DFT results

Within PBEsol, monoclinic MgS2Zn (Cm) is found to have an average volume per atom of 20.8 A^3/atom.

Within PET-OMAD-S (machine-learned potential), Cs3Ag3P2 (R-3m) is found to have a compression modulus of 22 GPa.

PtSBr2 (P21/m) was studied in rVV10, where its ΔH_f equals -0.44 eV/atom.

Cs2RbRhCl6 (Fm-3m) was studied in r2SCAN, where its hole effective mass (harmonic mean over directions) equals 4.335 mₑ.

Within PET-OMat-S (machine-learned potential), cubic As4Hf3 (I-43d) is found to have a polycrystalline longitudinal elastic wave velocity v_l of 4.271 km s⁻¹, an isotropic aggregate V_S of 2.214 km s⁻¹ and a Debye temperature (elastic) of 275.1 K.

tetragonal FePdPt2 (P4/mmm) (under uniaxial strain of +0.75% in the [110] direction) was studied in N12 (remark: without LO-TO splitting), where its highest optical phonon frequency at Γ equals 212 cm⁻¹.

rhombohedral Al2CuLiO4 (R-3m) (2/2 superlattice) was studied in HSE06, where its volumetric mass density equals 3.981 g cm⁻³, its average distance from each atom to its closest neighbor equals 1.833 Å, its lattice parameter a equals 2.859 Å, its c-axis length equals 66.63 Å, its Cu–neighbour distance averaged over the 2 closest atoms equals 1.866 Å and its Li–neighbour distance averaged over the 2 closest atoms equals 1.747 Å.

Within PBEsol, rhombohedral BeCd2Te5Zn2 (R3m) (in the BeHg2Zn2Te5 lattice) (remark: without LO-TO splitting) is found to have a highest optical phonon frequency at Γ of 467 cm⁻¹.

Within r²SCAN+SOC, rhombohedral Ga4HgSb4Te (R3m) (under uniaxial strain of +1% in the [11-20] direction) is found to have a computed E_g of 0.00 eV.

cubic Cu4Mg3Zr (Im-3m) was studied in HISS+SOC, where its computed E_g equals 0.00 eV.

tetragonal Au3W2Zn (P4/mmm) was studied in PET-OMat-S (machine-learned potential), where its compression modulus equals 170 GPa.

LaPt5Al2 (I4/mmm) was studied in PBEsol, where its average volume per atom equals 16.3 A^3/atom.

Within r2SCAN, rhombohedral AlB2GaN4 (R3m) (under biaxial strain of +0.5% in the (0001) plane) is found to have a lattice parameter a of 2.882 Å, a c-axis length of 28.26 Å, a volumetric mass density of 4.274 g cm⁻³, an average distance from each atom to its closest neighbor of 1.665 Å, a minimum first-shell distance around Ga of 1.864 Å and a longest Ga–neighbour distance in the first coordination sphere of 1.933 Å.

tetragonal NiPtSi4 (P4/mmm) was studied in r2SCAN, where its average volume per atom equals 14.5 A^3/atom.

trigonal CSiSn (P-3m1) was studied in HSE12s, where its modulus of rigidity (Hill average) equals 77.29 GPa, its Young's modulus (Voigt–Reuss–Hill average) equals 188.3 GPa, its elastic stiffness c11 equals 232.6 GPa, its elastic stiffness c12 equals 51.41 GPa, its elastic stiffness c13 equals 38.96 GPa and its elastic stiffness c33 equals 279.5 GPa.

Within LDA, rhombohedral Ag3Na3Sb2 (R-3m) (+2% [0001] uniaxial strain, lateral dimensions fixed) is found to have a strain energy E_s of 1.389 meV atom⁻¹ and an axial stress under uniaxial loading (tensile positive) of 0.989 GPa.